{"formula": "ZrSiTe", "case": "sheet, +1% uniaxial strain along a shortest lattice vector", "xc": "r2SCAN", "energy relative to the unstrained cell [meV/atom]": 1.262, "uniaxial stress, positive in tension [N/m]": 1.815}
{"formula": "GaIn3N2Sb2", "sg": "Pm", "xc": "optB88-vdW", "density of states within about 0.2 eV of the Fermi level [states/eV per atom]": 0.278}